Formula  Space group  Theory  Formation enthalpy [eV atom⁻¹]
AgCd6Sn  P4/mmm  GAM  -0.01